1. β-Si3N4(0001) with 6.0 NH2 and 6.0 NH per nm², band of the rock of NH2 bonded to Si (the higher in wavenumber of 2 such; 2 modes per cell) at the reacting site after the step Ru(chd)(CO)3 → Ru(chd)(CO)2* + CO (chd = 1,3-cyclohexadiene), 1.5 nm² cell: r2SCAN+rVV10 (remark: such values missed their lab check in r2SCAN+rVV10; the product may have lower forms; less sure, as it couples to atoms that were held) intensity-weighted mean harmonic frequency 884 cm-1, harmonic frequency of the deuterated isotopologue (D replacing H) 714 cm-1